Simulation summary

ordered Na0.5Li0.5AuPbTe2 [P2]
functional: r2SCAN
mean distance from Na to its 8 nearest neighbours: 3.288 Å
mean distance from Li to its 8 nearest neighbours: 3.040 Å